Simulation summary

* gaseous Ta(tBu)F4, name: (tert-butyl)tetrafluorotantalum: PBE0-D3(BJ)//ωB97X-D3(BJ) (remark: not checked against measurements) ionization energy without geometry relaxation 10.04 eV, adiabatic ionisation potential (AIP) 8.57 eV, vertical electron affinity (VEA) 0.37 eV, adiabatic electron affinity (AEA) 0.93 eV, VDE of the anion 1.87 eV
* interstitial H near the interface of pseudomorphic Si on Si0.75Ge0.25(001), 8.2 Å into Si0.75Ge0.25 from interface 1, Si coordination 2 (charge +1) and 1 (charge -1): TASK (remark: one site in one model; shallow levels aren't counted) energetically favoured charge state with EF at the top of the Si0.75Ge0.25 valence band 1 e, stable charge q at the Si0.75Ge0.25 conduction-band edge Fermi level position -1 e
* amorphous SiO2 with 4.1 OH per nm², C atom (in C7H6O; bonded to H, O and C, and to O of the surface) of reacted benzaldehyde (inserted into a surface Si-O bond), coverage 0.69 per nm²: r2SCAN on r2SCAN+rVV10 geometries (remark: one small patch, and a learned potential made the glass; the surface is metastable, as it has a lower form; other products may be lower) net Bader charge of the carbon atom in the ground state 1.03 e, Bader charge of C with the core hole (hole charge included) -0.06 e, core-hole-induced increase in the adsorbate's Bader electron count (overestimates CT) 0.62
* suspended 2-cation-layer-thick membrane cut parallel to the (011) plane of polar orthorhombic HfO2 (Pmn2_1), orientation given for a 3.4 × 5.1 × 3.8 Å bulk cell, uncapped, face labels follow the film's initial, as-cut polarization: r2SCAN+rVV10 (remark: not checked against measurements; the film left that phase as it relaxed, and what it became depends on the search) surface excess stress per side of the slab, parallel to the 6.81 Å cell axis (negative if compressive) 5.11 N/m, excess stress per surface transverse to the 6.81 Å cell edge (positive values tensile) 1.49 N/m, magnitude of the excess shear stress per face along the 6.81 Å cell edge 0.76 N/m
* loss of one H atom from adsorbed CH3N(CH2)CH2C(CH2)O to the Cu(111) surface, leaving CH2N(CH2)CH2C(CH2)O* and H*: harmonic transition-state theory on RPBE//rev-vdW-DF2 log10(k1/s⁻¹), forward step, T = 200 °C 7.0, log10(k1/s⁻¹), forward step, T = 300 °C 8.2, log10(k1/s⁻¹), forward step, T = 400 °C 9.1, lg(k_rev/s⁻¹) at 300 °C, site-normalised, unit coverages 11.2
* gas-phase reaction Si(CH3)3(OCH3) + cyclo[CH2SiH2CH2SiH2] → Si(CH3)3(CH2SiH2CH2SiH2OCH3), second reactant: a molecular model of a carbosilane ring of two Si; surface modeled: a low-k organosilicate: transition-state theory with Eckart tunneling on ωB97M-V//ωB97X-D3(BJ) (remark: not checked against measurements) log10 k_HPL at 100 °C (k in cm³/molecule/s) -38.9, log10 k_HPL at 200 °C (k in cm³/molecule/s) -34.1, log10 k_HPL at 300 °C (k in cm³/molecule/s) -31.0, log10 k_HPL at 400 °C (k in cm³/molecule/s) -28.7
* added Mg atom in a-MgAl2O4, net charge 0, mean of per-cell minimum-energy sites: r²SCAN (remark: a learned potential made the glass; charge or spin leaves the guest in some cells) Bader effective charge of Mg, positive for electron loss 1.74 e, total spin magnetic moment 0 μB
* gas-phase reaction Rh(iPr-amd)(chd) + H2 → RhH(chd) + HiPr-amd, chd: 1,3-cyclohexadiene, iPr-amd: N,N'-diisopropylacetamidinato: ωB97M(2)//PBE0-D3(BJ) (remark: not checked against measurements; the saddle lies below the separated products; oxidative addition wasn't searched) ΔH^‡ at 298 K for one step, referenced to isolated reactants 57.1 kJ mol⁻¹
* formation of SiCl(OH)(SiH3)2 and SiH3Cl from Cl2 and Si(OH)(SiH3)3 in aqueous solution, un-ionized molecules at 1 M in pure water, without explicit solvation: PBE0-D3(BJ)/SMD//B3LYP-D4 (remark: checked against only a few measurements) ΔG at 25 °C -359.5 kJ mol⁻¹
* CoSi growth by thermal ALD from cobalt acetylacetonate, Co(acac)2, followed by Si3H8 on a CoSi(100) surface terminated by both Co and Si, doses: 10 Pa for 2 s then 100 Pa for 10 s, with 5 s purges, acac: acetylacetonate: a mean-field microkinetic model on RPBE//rev-vdW-DF2 (worse than guessing on published processes) (remark: this model missed its lab check; growth from the precursor alone may be false; the model has no sink for the precursor's carbon, so any that stays limits growth; no growth of CoSi; that may be false, as this functional puts deposition too far uphill) net per-cycle Co growth at 400 °C 0.00 atoms/nm², net per-cycle Si growth at 400 °C 0.00 atoms/nm²
* abstraction reaction HfCl4 + CH3 → HfCl3 + CH3Cl in the gas phase: CCSD(T)//ωB97X-D3(BJ) (remark: the same calculation in ωB97M-V missed its lab check on activation energies; the saddle lies below the separated products; strong spin-orbit coupling is left out; its basis overbinds saddles with such heavy atoms, so the barrier is probably too low) enthalpic barrier at 298 K from infinitely separated reactants along the doublet reaction path 127.2 kJ mol⁻¹
* hydrogen interstitial near the heterointerface of an amorphous Al2O3 film on amorphous InGaZnO4, on the a-Al2O3 side, 0.1 Å from interface 2, bonds: 1 O at charge +1, 1 Ga at charge -1: TASK (remark: one site in one model; a metastable level in HSE06; the H stays a proton, with its electrons on the stack's own atoms; the same calculation in HSE06 missed its lab check) Fermi level above the amorphous InGaZnO4 VBM at which charge states 0 and -1 have equal formation energy 1.85 eV
* an intermediate of the gas-phase ligand exchange TaF5 + Al(N(CH3)2)3 → Ta(N(CH3)2)F4 + Al(N(CH3)2)2F, singlet, with both the old and the new bonds: r2SCAN-D4//ωB97X-D3(BJ) (remark: not checked against measurements) enthalpy at 298 K with respect to the infinitely separated reactants -182.1 kJ mol⁻¹
* fluorinated wurtzite ZnO (10-10) surface with an F coverage of 11.9 nm⁻², ligand transfer F* + Sn(acac)2 → acac* + SnF(acac), which hands acac to a top Zn atom (originally bonded to 4 F and 1 O), in-plane supercell area: 1.34 nm2: r2SCAN+rVV10 (remark: not checked against measurements; the surface is metastable, as it has a lower form) E_ads of the reactant prior to reaction (more negative = stronger binding) -1.69 eV, energy of the adsorbed product state with respect to the separated reactants -2.52 eV, net reaction energy including product desorption, relative to the separated reactants, for the lowest-energy surface form found -1.03 eV
* amorphous In-Ga-Zn-O (In:Ga:Zn = 3:1:2), Zn atom (neighbours O at 1.87, 1.97, 1.98 and 2.01 Å; nearest metal Zn at 2.85 Å), quenched sample no. 5, free of defects: LAK ΔSCF on r2SCAN geometries (remark: not checked against measurements; a learned potential made the glass) EB(Zn 2p) − ⟨EB(Zn 2p, defect-free film)⟩ 0.01 eV
* chlorine substituted for silicon at the (011) twin boundary in C54-structured TiSi2, 1 solute atom per 1.13 nm², axes chosen with a < b < c: PBEsol (remark: not checked against measurements) ΔE_seg for the lowest-energy segregation site, bulk TiSi2 substitutional reference (negative = attractive) -0.04 eV